Simulation summary

crystal	space group	system	functional	remark	result
Al6CuRu2	Immm, No. 71	-	r2SCAN	-	D(E) averaged from about 0.2 eV below to about 0.2 eV above E_F 0.470 states/eV per atom
Tl2SCl4Br2	I4/mmm	-	PBEsol	-	average electron effective mass 0.43 m_0
BiSr3O6	R-3, No. 148	+0.5% uniaxial strain along [0001]	LDA	-	atomic volume 16 A^3/atom
Cu3Pt6WMo2	Cmmm, No. 65	+2% biaxial strain in the (001) plane	r2SCAN	-	D(E) averaged from about 0.4 eV below to about 0.4 eV above E_F 0.530 states/eV per atom; E_strained − E_unstrained 9.582 meV per atom; mean in-plane stress σ_∥ (positive = tensile) 4.913 GPa
Nb4CrCuB4	P4/m	-	PBEsol	-	atomic volume 11 A^3/atom
GaAlAu10Ca2	P-4m2, No. 115	-	PBEsol	-	cell parameter a 7.037 Å; lattice constant c 5.244 Å; D_calc 13.73 g/cm3; mean NN distance 2.761 Å
Nb2La2SrO9	I4/mmm, No. 139	-	rMS-RPBEl	doubtful: it includes the strain energy of another functional's geometry	heat of formation -2.9 eV per atom
W5TaNi2	P-4m2	-	r2SCAN	-	heat of formation 0.1 eV per atom